First-principles data

orthorhombic Ca2MgAu9Zn2 (No. 21) was studied in r2SCAN, where its unscreened Drude plasma frequency ħω_p equals 4.99 eV, its unscreened plasma energy (minimum over polarisation directions) equals 4.85 eV, its −ε_1/ε_2 at 633 nm equals 0.71, its solar absorptance α_s (opaque) equals 31 %, its daylight transmittance of a 10 nm film equals 25 % and its width of the energy range where the principal components of Re ε differ in sign equals 0.00 eV.